crystal, symmetry, method, electron effective mass m_e* along the b direction [m_0], electron effective mass along [100] [m_0], c-axis electron effective mass [m_0]
orthorhombic AgPtRhO4, "Imma, orthorhombic", r2SCAN, 0.71, 0.75, 1.2